First-principles data

O vacancy with 2 added H atoms near the amorphous Hf0.5Zr0.5O2/amorphous SiO2 interface, a-Hf0.5Zr0.5O2 side of interface 1, d = 1.2 Å by HSE (remark: one site in one model; the passivant doesn't stay bonded at the defect; its depth differs with its charge; this method missed its lab check) → isotropic Hf-177 hyperfine coupling constant of the atom with the largest spin density, charge state +3 -18.2 MHz
an O vacancy with Mg in place of Hf beside it near the interface of amorphous HfO2 on amorphous SiO2, 1.2 Å into the amorphous HfO2 from interface 1 by HSE (remark: one site in one model; this method missed its lab check) → isotropic Hf-177 hyperfine coupling constant of the atom with the largest spin density, charge state -1 124.4 MHz